Calculations on dimethylbis(methylcyclopentadienyl)hafnium adsorbed on amorphous SiO$_2$ film surface with an areal OH density of 4.1/nm² (10 Pa gas pressure, 1.45 nm² cell) with transition-state theory on optB88-vdW//r²SCAN+rVV10 (remark: not checked against measurements; one patch of a glass that a learned potential made; the slab has a lower form) yield a log10 of the equilibrium fractional coverage by the intact molecule at 250 °C, ignoring reactions of -1.9.

With transition-state theory on r²SCAN+rVV10, we obtain for MoCl5 adsorbed on a full inhibitor layer of CF3COOH (bound by CF3COOH → C2OF3* + O* + ½ H2; 3.4 per nm²), less one molecule per cell, on clean W(110) (10 Pa gas pressure, 1.48 nm² cell) (remark: not checked against measurements; with estimated vibrations) a log10 of the equilibrium fractional coverage by the intact molecule at 400 °C, ignoring reactions of 0.0.

With transition-state theory on HSE06-D3(BJ)//r²SCAN+rVV10, we obtain for methoxo(methyl)bis(methylcyclopentadienyl)hafnium adsorbed on a full inhibitor layer of acetylacetone (enol) (bound by Hacac + NH2* → C5H7O2* + NH3; 3.4 per nm²) on amorphous Si3N4 with 4.3 NH2 and 4.3 NH per nm² (1.16 nm² cell, gas at 10 Pa) (remark: not checked against measurements; one patch of a glass that a learned potential made; the slab has a lower form; with estimated vibrations) a log10 of the equilibrium fractional coverage by the intact molecule at 250 °C, ignoring reactions of -7.8.

With transition-state theory on r²SCAN+rVV10, we obtain for H2 adsorbed on a full inhibitor layer of butylphosphonic acid (bound by BuPO3H2 → PC4H10O3* + ½ H2; 5.7 per nm²) on clean Ru(0001) (10 Pa gas pressure, 1.57 nm² cell) (remark: this method missed its lab check on layers' densities and losses; includes a rearrangement of the surface) a log10 of the equilibrium fractional coverage by the intact molecule at 250 °C, ignoring reactions of -9.3.